First-principles data

silicon dangling bond with two O back-bonds and one Si back-bond near the SiO₂/Si(111) interface, 1.4 Å into the amorphous SiO2 from interface 1, total charge 0, reaction: Si• + HCl → Si-Cl + H by HISS (remark: one path at one site in one model; the released atom ends up bonded, not free; an end point may not be fully relaxed; not checked against measurements) -> EFS − E(DB⁰) − E(HCl, gas) -0.80 eV
zinc-blende GeSi (space group F-43m), Cd on Si's site, ordered model, charge -2, no free-carrier scattering by PBEsol (partly with r2SCAN force constants) + T-matrix and Boltzmann transport (remark: the same calculation in r2SCAN missed its lab check on dopants that give free carriers; the real, disordered material conducts heat much less well) -> critical defect concentration for a 10% drop in κL at 300 K 9.5e+17 cm^-3, critical defect concentration for a 50% drop in κL at 300 K 3.4e+19 cm^-3
amorphous gallium zinc oxide with an atomic Ga:Zn ratio of 2:1, O atom (bonded to 3 Ga at 1.83 to 1.94 Å), defect-free, quenched sample 6 by LAK on r2SCAN geometries (remark: such values missed their lab check; a learned potential made the glass) -> NQCC C_Q for ¹⁷O 5.86 MHz
TaN(101̄1) surface reaction Ta(NH₂)F₅* → Ta(NH₂)F₄* + F* (ε phase, N-terminated slab) by rev-vdW-DF2 -> tantalum-fluorine distance in the activated complex (bond being broken) 3.14 Å, imaginary frequency of the transition state (magnitude, rigid slab) 133 cm^-1